* NiAsF (P21): r2SCAN bulk elastic modulus 96 GPa